DFT results

Within transition-state theory on optB88-vdW//r2SCAN+rVV10 (no better than guessing on published processes), the initial uptake of HfCl4 after the inhibitor bis(dimethylamino)dimethylsilane (100 Pa; a full layer wherever it stays) on a-Si₃N₄ (4.3 NH₂/nm², 4.3 NH/nm²) vs. a-SiO₂ (4.1 OH/nm²) (partial pressure of the precursor: 10 Pa) (remark: r2SCAN+rVV10 missed its lab check on sticking probabilities; first steps on ideal surfaces, not a film's selectivity; one patch of a glass that a learned potential made; the slab has a lower form; this approach missed its lab check on selectivity; uptake on Si3N4 may be too high; uptake on SiO2 is rough) is found to have an orders of magnitude by which the uptake rate on Si₃N₄ exceeds that on SiO₂ at 150 °C of 0.0, an orders of magnitude by which the uptake rate on Si₃N₄ exceeds that on SiO₂ at 250 °C of 0.4 and an orders of magnitude by which the uptake rate on Si₃N₄ exceeds that on SiO₂ at 350 °C of 0.9.